EuPdGe3 (I4mm): calculated and measured properties

### Lattice constant c
| source | value | notes |
|---|---|---|
| GGA-PBEsol | 9.972 Å | calculated |
| measured | 10.153 Å | BaNiSi3 type |

### Lattice constant a
| source | value | notes |
|---|---|---|
| GGA-PBEsol | 4.428 Å | calculated |
| measured | 4.446 Å | BaNiSi3 type |